First-principles data

1. strontium orthogermanate (P2₁/c): SCAN+rVV10 (remark: doubtful: it includes the strain energy of another functional's geometry) ΔHf -2.84 eV atom⁻¹
2. Co₂Ni₂GeSi₃ (Pm), neutral silicon-on-germanium antisite defect, supercell of 32 atoms: r²SCAN+rVV10+SOC average DOS within approximately ±0.4 eV of the Fermi level 0.311 states/eV per atom
3. Au8Ag3 (C2/m): DFT (PBEsol) (remark: without LO-TO splitting) ω_max(Γ) 156 1/cm
4. La₃FeC₃ (Cmcm), (001)-oriented surface, thickness t = 13.6 Å: HSE03 calculated bandgap 0.00 eV
5. ScAuGa (P-6m2), neutral gold-on-scandium antisite defect (site 2 of 2), supercell of 36 atoms: DFT (r2SCAN) average nearest-neighbor outward relaxation at the defect site -0.011 Å, greatest distance moved by any host atom 0.042 Å
6. Ag₂PdF₄ (P2₁/c), (010)-oriented surface, thickness t = 13.1 Å: DFT (PBEsol) mean NN distance 2.072 Å, z_max − z_min of the slab's atomic positions 12.41 Å, closest atom–atom distance 1.959 Å
7. YRh₃P (I4mm), substitutional platinum impurity at the rhodium site (12-fold site), 1 out of 15: SevenNet-l3i5 (machine-learned potential) substitution energy -0.23 eV
8. Pt₄NiAu (P4/mmm), (101)-oriented surface, thickness t = 10.7 Å: HSEsol WF 5.15 eV
9. CoPtCu₂ (I4/mmm), (100)-oriented surface, thickness t = 5.5 Å: DFT (r2SCAN) mean NN distance 2.554 Å, z_max − z_min of the slab's atomic positions 3.626 Å, closest atom–atom distance 2.541 Å
10. Ca2NiWO6 (P21/c), (010) surface, 8.3 Å film: vdW-DF-cx largest local magnetic moment (spin contribution) 1.542 μB
11. KGeF₂Cl (P2₁/m), neutral fluorine vacancy, supercell of 40 atoms: hybrid DFT (HSE06) calculated largest energy gap near the Fermi level 2.291 eV, calculated HOMO-LUMO energy gap ΔEHL 1.679 eV, total magnetization of the cell 1 μB, largest local magnetic moment (spin contribution) 0.121 μB
12. MgPb4Se5 (C2/m): hybrid DFT (HSE06) calculated minimum direct band gap 1.318 eV
13. MoAl₅ (R-3c), substitutional silver impurity at the molybdenum site, with 25% silver: DFT (r2SCAN) average DOS within approximately ±0.4 eV of the Fermi level 0.359 states/eV per atom
14. LaPdSb₂, (100) film, t ≈ 9 Å, outermost Sb atoms replaced with Bi: hybrid DFT (HSE06) average DOS within approximately ±0.2 eV of the Fermi level 0.498 states/eV per atom
15. Ti₁₀Ga₆C (P-31m): SevenNet-l3i5 (machine-learned potential) single-crystal elastic constant C44 48.43 GPa, ν_VRH 0.300
16. calcium iridate, (001) film, t ≈ 10 Å, outermost O atoms replaced with S: HISS largest local magnetic moment (spin contribution) 0.614 μB